Simulation summary

LAK on r²SCAN geometries run on amorphous-phase InGaZnO4, O atom (bonded to 2 Ga and 1 Zn; 2.88 Å from the defect) at an O vacancy holding two H (charge 0; as two H on metals; the missing O was bonded to 2 Ga and 1 Zn; nearest metals Ga at 1.7 Å, Ga at 1.9 Å, Zn at 2.0 Å, Zn at 3.8 Å and In at 3.9 Å) (remark: such values missed their lab check; a learned potential made the glass) finished: ¹⁷O quadrupole coupling C_Q (eQV_zz/h) = 4.50 MHz